DFT results

rev-vdW-DF2 predicts that C10H4Cl5NO2S (P-1) (-1% uniaxial strain along [001]) has a computed band-gap energy of 2.00 eV.
AM05 gives In3GaAl3P7 (R3m) (-2% biaxial strain in the (0001) plane) a computed band-gap energy of 1.00 eV.
DD-RSH-CAM predicts that C5H7N3O3 (P21/c) (at 2 GPa) has a computed band-gap energy of 4.66 eV.
GGA-PBEsol predicts that monoclinic Al6Cu (#12) (external pressure of 15 GPa) has a computed band-gap energy of 0.00 eV.
vdW-DF2 predicts that triclinic C20H16Br2 (#2) (external pressure of 3 GPa) has a computed band-gap energy of 2.97 eV.
GGA-PBEsol predicts that cubic CdBaNaSb (#216) has a computed band-gap energy of 0.43 eV.
HSE06 predicts that hexagonal Cu4SmLaMg2 (#187) (uniaxially strained by +0.5% along [0001]) has a computed band-gap energy of 0.00 eV.
r²SCAN gives monoclinic Al6Ga2N6AsP (#8) (uniaxially strained by +1% along [100]) a computed band-gap energy of 0.00 eV.
HSE06 predicts that monoclinic ZnCd3Te2Se2 (#6) (58% unlike-species pairs, P1 ordering) has a computed band-gap energy of 1.44 eV.
r²SCAN gives tetragonal Ni15CoFe4 (#123) (uniaxially strained by -1% along [110]) a computed band-gap energy of 0.00 eV.
HSE06 predicts that trigonal Cu2CaSrAs2 (#164) (uniaxially strained by +0.75% along [0001]) has a computed band-gap energy of 0.47 eV.
HSE06 gives orthorhombic PbCsIBr2 (#36) a computed band-gap energy of 3.59 eV.